DFT results

Compound & Space group & Case & Theory & Result & experiment \\
\hline
Zn$_3$As$_2$ (zinc arsenide) & P4$_2$/nmc, no. 137 & - & r2SCAN+rVV10 & crystal density 5.76 g/cm3; decomposition energy ΔE$_d$ (compound minus competing phases) -43 meV/atom; cohesive energy 2.43 eV/atom & density = 5.578 g/cm³ (D5_9, tetragonal) \\
scheelite-type barium tungstate & I4$_1$/a, no. 88 & (001) facet & r2SCAN meta-GGA & EA (semi-local DFT) 2.03 eV; semilocal ionization energy 7.36 eV & - \\
spinel magnesium chromite & - & - & r2SCAN+rVV10 & ΔE$_f$ -2.68 eV/atom & formation enthalpy = -1777.8 kJ/mol (spinel, 298 K) \\
Mg$_2$O$_8$P$_2$Sr & P2$_1$/c, no. 14 & - & HSE06 hybrid DFT & atomic volume 14.0 A^3/atom & - \\
niobium carbide (Nb$_3$C) & Pmmn, no. 59 & - & r2SCAN, at 300 K with vibrations & vibrationally corrected r²SCAN volume at 300 K 15.39 A^3/atom & - \\
PtAlGe & F-43m & - & r2SCAN meta-GGA & bulk modulus 139 GPa & - \\
indium tin iodide (In$_2$SnI$_8$) & C2/m, no. 12 & - & HSE06 hybrid DFT & calculated E$_{gap}$ 2.11 eV & - \\
Li$_2$PdBr$_4$ (lithium tetrabromopalladate(II)) & Cmce, no. 64 & - & HSE06 hybrid DFT & calculated smallest direct band-gap energy E$_g$,dir 2.28 eV & - \\